We ran r²SCAN on Sr2Mn3Sb2O2 in I4/mmm and found that its average vibrational frequency of the strontium atoms is 120 1/cm, its average vibrational frequency of the manganese atoms is 170 1/cm, its average vibrational frequency of the antimony atoms is 119 1/cm and its average vibrational frequency of the oxygen atoms is 293 1/cm.